crystal	symmetry	case	functional	HSE06 refractive index at 589 nm	birefringence at 589 nm from the HSE06 band structure
wulfenite (PbMoO4)	I41/a	wavelength: 589	HSE06	2.29	0.093
ordered Pb2Hf0.5Ti0.5O4	P-4b2	wavelength: 589	HSE06	2.27	0.017
AlAsO4	Cmmm	wavelength: 589	HSE06	1.87	0.092